Calculated properties

Calculations on intact adsorbed SiH2(NEt2)2 on clean Mo(110) (surface coverage 0.65 nm⁻²) with r2SCAN on r2SCAN+rVV10 geometries (remark: at best metastable, as a reacted form is lower) yield a Φ (with adsorbate) of 3.53 eV.
With HSE06 ΔSCF on r2SCAN+rVV10 geometries, we obtain for a Si atom (in a molecule with no bond to the surface; bonded to 2 H and 2 N) of intact adsorbed SiH2(NEt2)2 on hydroxyl-terminated α-Al₂O₃(0001) at a bridging OH coverage of 15.3 nm⁻² (surface coverage 0.73 nm⁻²) (remark: its lab check passed, but had no case like this) a Si 2p3/2 binding energy (referenced to the vacuum level of the adsorbate-free surface, calibrated to one measured line) of 105.39 eV.
With binary-encounter-Bethe (BEB) theory on G0W0 levels//ωB97X-D3(BJ), we obtain for gaseous SeOF3 (name: trifluorooxoselenium) (remark: this method missed its lab check) a maximum total ionisation cross section by electron impact of 8.05 Å².
Calculations on a Ga vacancy near the interface of Si₃N₄ on polar Al₀.₂₅Ga₀.₇₅N (3.2 Å into the Al0.25Ga0.75N from interface 1, the metal face, (0001), of Al0.25Ga0.75N against Si3N4, at a site bonded to 4 N, Fermi level at the VBM of Al0.25Ga0.75N, against α-Ga) with HISS (remark: one site in one model; a hybrid's energy for a metal is a doubtful reference; not checked against measurements) yield a formation energy of the 0 charge state of 7.42 eV, a formation energy of the -1 charge state of 9.49 eV, a formation energy of the -2 charge state of 11.92 eV and a formation energy of the -3 charge state of 14.79 eV.
Calculations on dissociation of adsorbed Ru(1,3-cyclohexadiene)(CO)₃ into Ru(cyclo[CH₂CHCHCHCHCH])(CO)₃* and H* over Ru(0001) at a precoverage of 3.8 CO per nm² (1.59 nm² cell, chd: 1,3-cyclohexadiene) with rev-vdW-DF2 (remark: this method missed its lab check on clean surfaces' barriers) yield an activation energy (Ea) relative to the adsorbed reactant state of 1.07 eV and a transition-state energy relative to the gas-phase reactant of -2.70 eV.
With PBEsol on HSE06 geometries, we obtain for Os_Si in alpha-quartz silica (space group P3₂21, trigonal) (charge -1, spin 3/2, about C2 symmetry, nucleus: Si with 4 O at 1.60 to 1.63 Å, 3.01 Å from the atom with the most spin, mean of 2 alike) (remark: the isotropic part lacks core polarization) a ²⁹Si isotropic hf coupling (Axx + Ayy + Azz)/3 of -4.76 MHz and a ²⁹Si anisotropic HFCC A_aniso (A∥ = A_iso + 2A_aniso) of -0.78 MHz.
With r2SCAN molecular dynamics, we obtain for the recoil ejection of WF from the surface of F/W(110) at a coverage of 1.2 atoms/nm² (whole WF group kicked away from the surface along its normal, ligands shared with neighbours included, 10 W-W and 1 F-W surface bonds, W 1.62 Å below the topmost atom, 0.85 nm² slab cell at 0 K, single trajectory, 11.43 eV recoil) a net rise of the WF over the first 173.58 fs of 3.53 angstrom and a net rise of the WF over the first 229.16 fs of 4.01 angstrom.
Calculations on the recoil ejection of TiH from the surface of (100) surface of TiN, initially bare, with 5.6 hydrogen atoms added per square nanometer (9.044 eV recoil along the outward surface normal applied to TiH as a unit, bridging ligands included, 4 Ti-N and 3 H-Ti surface bonds, Ti 2.37 Å beneath the topmost atom, 0.71 nm² supercell, T = 0 K, single MD trajectory) with r2SCAN molecular dynamics yield a net rise of the TiH over the first 97.67 fs of 3.52 angstrom, a net rise of the TiH over the first 127.53 fs of 4.02 angstrom and a net rise of the TiH over the first 161.4 fs of 4.52 angstrom.